Task: estimate the hybrid DFT (HSE06) result for PdFeOTe (P4/nmm) (-1% uniaxial strain along [110]) (remark: doubtful: it relaxed to a cell whose proportions differ from the given one's by over 8%).
Answer: net magnetic moment μ 1.12 Bohr magnetons per atom

Task: estimate the WC result for CoRh2Pt (I-4m2).
Answer: net magnetic moment μ 0.59 Bohr magnetons per atom

Task: estimate the hybrid DFT (HSE06) result for the copper chromium indium oxide Cu2CrInO4 (C2/m) (remark: not the ground state).
Answer: net magnetic moment μ 0.00 Bohr magnetons per atom

Task: estimate the PBEsol+SOC result for Hg2CuTi-type CoTi2Si (on the lattice of Ti2CoGa).
Answer: net magnetic moment μ 0.75 Bohr magnetons per atom

Q: What does HSE06+D3 give for CrAlO2Cl2 (Pmm2)?
A: The net magnetic moment μ is 0.50 Bohr magnetons per atom.

Task: estimate the DFT (r2SCAN) result for Mn3ZnO4 (P-43m) (remark: not the ground state).
Answer: net magnetic moment μ 1.88 Bohr magnetons per atom

Q: What does DFT (r2SCAN) give for Co6Zn3SnPb2 (Immm)?
A: The net magnetic moment μ is 0.36 Bohr magnetons per atom.

Q: What does BEEF-vdW give for Sc3Ti3In2 intermetallic (Amm2)?
A: The net magnetic moment μ is 0.29 Bohr magnetons per atom.

Task: estimate the DFT-PBEsol result for D03 Fe3Ga (Fm-3m) (at 4 GPa).
Answer: net magnetic moment μ 1.47 Bohr magnetons per atom

Task: estimate the HSEsol result for the rubidium iron iridium arsenide RbFeIrAs2 (I-4m2) (remark: doubtful: it relaxed to a cell whose proportions differ from the given one's by over 8%).
Answer: net magnetic moment μ 0.53 Bohr magnetons per atom

Q: What does DFT (r2SCAN) give for orthorhombic ScGdO3 (-3% uniaxial strain along [001])?
A: The net magnetic moment μ is 1.40 Bohr magnetons per atom.

Q: What does PBEsol+SOC give for SrTiF5 (C2/c)?
A: The net magnetic moment μ is 0.14 Bohr magnetons per atom.

Task: estimate the DFT (r2SCAN) result for the barium manganese tungsten oxide BaMnWO6 (P312) (-2% uniaxial strain along [11-20]).
Answer: net magnetic moment μ 0.33 Bohr magnetons per atom

Task: estimate the HISS result for Rh3Co (Pm-3m).
Answer: net magnetic moment μ 1.54 Bohr magnetons per atom

Task: estimate the DFT (r2SCAN) result for Sr4MnCuO6 (C2/m).
Answer: net magnetic moment μ 0.33 Bohr magnetons per atom

Task: estimate the DFT-PBEsol result for CoAg5 intermetallic (P4/mmm).
Answer: net magnetic moment μ 0.29 Bohr magnetons per atom

Q: What does DFT (r2SCAN) give for the yttrium titanium indium nitride Y2TiInN (P4/mmm) (on the lattice of Y2HfInN)?
A: The net magnetic moment μ is 0.34 Bohr magnetons per atom.

Task: estimate the DFT-PBEsol result for the copper nickel oxide CuNiO2 (C2/m) (+0.5% biaxial strain in the (001) plane).
Answer: net magnetic moment μ 0.25 Bohr magnetons per atom

Q: What does DFT (LDA) give for Mn2InGa2 intermetallic (Cmmm) (remark: not the ground state)?
A: The net magnetic moment μ is 1.21 Bohr magnetons per atom.

Q: What does PBEsol+SOC give for the hafnium tin vanadium selenide Hf2SnVSe8 (P3m1)?
A: The net magnetic moment μ is 0.09 Bohr magnetons per atom.

Q: What does DFT (LDA) give for La2MnO4 (I4/mmm) (remark: not the ground state)?
A: The net magnetic moment μ is 0.58 Bohr magnetons per atom.

Task: estimate the r2SCAN+rVV10 result for MoAlOCl4 (C2) (on the lattice of MoTlOCl4).
Answer: net magnetic moment μ 0.43 Bohr magnetons per atom

Task: estimate the HSE12s result for Zr2VAl3 intermetallic (R-3m) (+2.4% uniaxial strain along [0001], other dimensions held).
Answer: net magnetic moment μ 0.30 Bohr magnetons per atom

Q: What does mTASK give for Mg3Mn2HgTe6 (P3m1) (remark: not the ground state)?
A: The net magnetic moment μ is 0.83 Bohr magnetons per atom.

Task: estimate the SCAN result for FeSc3N (Pm-3m) (remark: doubtful).
Answer: net magnetic moment μ 0.17 Bohr magnetons per atom

Q: What does r2SCAN+D3(BJ)-ATM give for the titanium vanadium molybdenum oxide TiVMo2O6 (R3) (+3.6% biaxial strain in the (0001) plane) (remark: doubtful: the cells may be in different spin or electronic states, so their differences needn't come from the stated change)?
A: The net magnetic moment μ is 0.52 Bohr magnetons per atom.

Task: estimate the revTPSS result for FeCo2AlC (P4/mmm) (+2% biaxial strain in the (100) plane).
Answer: net magnetic moment μ 0.30 Bohr magnetons per atom

Q: What does AM05 give for FeYOSe2 (C2/m)?
A: The net magnetic moment μ is 0.27 Bohr magnetons per atom.

Q: What does r2SCAN+rVV10 give for Al2MnS2Se2 (P1)?
A: The net magnetic moment μ is 0.71 Bohr magnetons per atom.

Q: What does N12 give for FeZn5 intermetallic (R32) (remark: not the ground state)?
A: The net magnetic moment μ is 0.20 Bohr magnetons per atom.

Task: estimate the DFT (LDA) result for CrRu2Pb intermetallic (R-3m) (on the lattice of CrRu2Sn).
Answer: net magnetic moment μ 0.00 Bohr magnetons per atom

Q: What does DFT (LDA) give for V2Pd5Rh intermetallic (I4/mmm)?
A: The net magnetic moment μ is 0.18 Bohr magnetons per atom.